Simulation summary

| compound | theory | result |
|---|---|---|
| NbH$_{2}$ contact on GaN(0001) | r2SCAN meta-GGA | interfacial energy σ -0.30 J/m^2 |
| Fm-3m PaN(111) on P-6m2 InSe(0001) | r2SCAN+rVV10 | shortest nearest-neighbour distance across the interface 2.80 Å; interface dipole potential -1.93 eV |